Simulation summary

Within PBEsol on HSE06 geometries, the W_Hf–Sr_Hf center in m-hafnia (charge +1, spin 1/2, about C1 symmetry, nucleus: Hf with 7 O at 1.97 to 2.56 Å, 2.08 Å from the atom with the most spin) (remark: this charge is never the stable one; the isotropic part lacks core polarization) is found to have an A_iso(¹⁷⁷Hf) of -17.3 MHz and a dipolar ¹⁷⁷Hf hyperfine coupling constant T (A∥ = a_iso + 2T) of -0.86 MHz.